DFT results

We ran r2SCAN on tetragonal ClGa₄La₃ [I4/mcm] (r2SCAN-relaxed structure) and found that its ballistic-limit conductance per cross-sectional area, current crossing the (001) plane is 0.229 ×10¹⁵ S/m², its ballistic-limit conductance per cross-sectional area, current crossing the (100) plane is 0.195 ×10¹⁵ S/m², its ballistic-limit conductance per cross-sectional area, current crossing the (110) plane is 0.185 ×10¹⁵ S/m², its ballistic-limit conductance per cross-sectional area, current crossing the (101) plane is 0.225 ×10¹⁵ S/m² and its ballistic-limit conductance per cross-sectional area, current crossing the (111) plane is 0.212 ×10¹⁵ S/m².